| Crystal | System | Theory | Remark | Result |
|---|---|---|---|---|
| the aqueous cleavage of the Si-N bond of SiF3-NHSiH3 (a cluster model of silicon nitride) by HF | 2 further explicit waters, etchant at 1 mol/L, associative path | LC-ωPBE-D3(BJ)/SMD//B3LYP-D4 | this method missed its lab check; no saddle was found, so a constrained structure stands in for it | Gibbs energy of the fourth transition state relative to the separated reactants (Si-N breaks, 25 °C) -1.9 kJ/mol |
| Si–O bond cleavage in water of the SiON model cluster Si(NH₂)₃–OSiH₃ by HF with added H₃PO₄ | reactants plus 3 explicit H2O, preformed etchant complex conc. 1 M, associative mechanism | r²SCAN-D4/SMD//B3LYP-D4 | this method missed its lab check | Gibbs energy of the fourth transition state relative to the separated reactants (Si-O forms and H transfer, 25 °C) -51.3 kJ/mol; Gibbs energy of the fourth intermediate relative to the separated reactants (adduct, 25 °C) -148.5 kJ/mol; Gibbs energy of the fifth transition state relative to the separated reactants (Si-O breaks and 2 H transfers, 25 °C) -51.9 kJ/mol; Gibbs energy of the product complex relative to the separated reactants (25 °C) -97.2 kJ/mol |
| H₃O⁺-assisted cleavage of the Si–N bond of Si(NH₂)F₂-N(SiH₃)₂ (a Si3N4 model cluster) by H₃PO₄ in water | reactants plus 3 explicit H2O, preformed etchant complex conc. 1 M, associative mechanism | r²SCAN-D4/SMD//B3LYP-D4 | this method missed its lab check; in ωB97M-V/SMD it lies below a neighboring minimum, so is no barrier from that side | Gibbs energy of the fourth transition state relative to the separated reactants (H transfer, 25 °C) -57.9 kJ/mol |
| Si–O bond scission in Si(OH)F₂-OSiH₃, a molecular model of SiO₂, via acidic hydrolysis with H₃O⁺ in water | 6 extra explicit H2O, [etchant] = 1 M, associative pathway | ωB97M-V/C-PCM//B3LYP-D4 | this method missed its lab check; in ωB97M-V/SMD it lies below a neighboring minimum, so is no barrier from that side; probably too high, as the hydronium must stay beside the bond | Gibbs energy of the fourth transition state relative to the separated reactants (Si-O breaks, 25 °C) 65.6 kJ/mol |
| cleavage of the Si–Si bond in the Si cluster model Si(OH)₃-SiF₃ by aqueous OH⁻ | 3 extra explicit H2O, [etchant] = 1 M, associative pathway | LC-ωPBE-D3(BJ)/SMD//B3LYP-D4 | this method missed its lab check | Gibbs energy of the fourth transition state relative to the separated reactants (Si-O forms and 2 H transfers, 25 °C) 11.2 kJ/mol; Gibbs energy of the product complex relative to the separated reactants (25 °C) -108.4 kJ/mol |
| attack by H₂O₂, with retention of its O–O bond, that ruptures the V–O bond of a VO(OH)₂-OVO(OH)₂ cluster representing V₂O₅ in aqueous medium | with 3 extra explicit water molecules and 1 M etchant, route where the new group first attaches to the metal | r²SCAN-D4/SMD//B3LYP-D4 | this method missed its lab check; includes the metal's uptake of water; the metal may hold too few waters; forms with a further bridge, which can be much lower, were left out | Gibbs energy of the fourth transition state relative to the separated reactants (V-O breaks, 25 °C) 16.3 kJ/mol; Gibbs energy of the product complex relative to the separated reactants (25 °C) 5.9 kJ/mol |
| aqueous Si–N bond breaking in Si(NH₂)(OH)₂–N(SiH₃)₂ (model cluster for silicon nitride) by the HO₂⁻ ion without breaking its O–O bond | 3 extra explicit H2O, [etchant] = 1 M, associative pathway | PBE0-D3(BJ)/SMD//B3LYP-D4 | this method missed its lab check; in ωB97M-V/SMD it lies below a neighboring minimum, so is no barrier from that side | Gibbs energy of the fourth transition state relative to the separated reactants (H transfer, 25 °C) 41.3 kJ/mol |
| Si–N bond cleavage in the silicon nitride cluster model Si(NH₂)₂(OH)-N(SiH₃)₂ by HF with H₃PO₄ in aqueous solution | reactants plus 3 explicit H2O, preformed etchant complex conc. 1 M, associative mechanism | r²SCAN-D4/SMD//B3LYP-D4 | this method missed its lab check | Gibbs energy of the fourth transition state relative to the separated reactants (Si-O breaks, 25 °C) -55.6 kJ/mol; Gibbs energy of the fourth intermediate relative to the separated reactants (adduct, 25 °C) -79.5 kJ/mol; Gibbs energy of the fifth transition state relative to the separated reactants (Si-O forms, 25 °C) -54.7 kJ/mol; Gibbs energy of the fifth intermediate relative to the separated reactants (adduct, 25 °C) -81.6 kJ/mol; Gibbs energy of the sixth transition state relative to the separated reactants (2 H transfers, 25 °C) -59.7 kJ/mol; Gibbs energy of the sixth intermediate relative to the separated reactants (adduct, 25 °C) -76.2 kJ/mol |